DFT results

CdAlB$_{4}$ (Immm), at the lattice parameters of MgAlB$_{4}$; r2SCAN; mean distance to the nearest neighbour 1.965 Å; mean distance from the Cd site to its 12 nearest neighbours 2.429 Å
Zr2MoCu (P4/mmm), on the lattice of Zr2MoAu; MACE-MPA-0 (machine-learned potential) (remark: without LO-TO splitting); top optical phonon 161 cm⁻¹
YScO$_{2}$S (P4mm); r2SCAN; calculated smallest direct gap 3.711 eV
ScZrSi$_{2}$Bi$_{2}$ (P4mm); HISS (remark: without LO-TO splitting); top optical phonon 327 cm⁻¹